First-principles data

PBEsol gives TiSi$_2$O$_6$ [No. 5] an E$_{form}$ of -2.9 eV/atom. PBE gives NbAl5 [P6322] (+0.8% uniaxial strain along [0001]) a lowest Γ-point phonon frequency excluding acoustic modes (imaginary reported as negative) of 115.0 cm-1.